formula; case; method; remark; transition level above valence band of Al0.25Ga0.75N (+1/-1) [eV]; transition level below conduction band of Al0.25Ga0.75N (+1/-1) [eV]; transition level above valence band of amorphous Si3N4 (+1/-1) [eV]; transition level below conduction band of amorphous Si3N4 (+1/-1) [eV]
Si on Ga's site near the interface of Si3N4 on the polar faces of Al0.25Ga0.75N; 1.5 Å into the Al0.25Ga0.75N from interface 2, the N face, (000-1), of Al0.25Ga0.75N against Si3N4, at a site bonded to 4 N; HSE06; "one site in one model; one charge is only metastable; this method missed its lab check"; 4.15; -0.42; 3.67; 0.77